Crystal & Case & Method & Remark & net GPC (Mo, 100 °C) [atoms/nm²] \\
\hline
thermally driven ALD of molybdenum on Mo(321) with [Mo(η5-C5H5)(CO)2(NO)] in the first half-cycle and H$_2$O in the second & doses: 10 Pa for 2 s then 100 Pa for 10 s, with 5 s purges & a mean-field microkinetic model on r2SCAN+rVV10//rev-vdW-DF2 (worse than guessing on published processes) & this model missed its lab check; every site acts as a step edge in the model; the model has no sink for the precursor's carbon, so any that stays limits growth; saturation is unsure, as dense layers rebuild the surface; no growth of Mo, with solid C favoured; that may be false, as this functional puts deposition too far uphill & 0.00 \\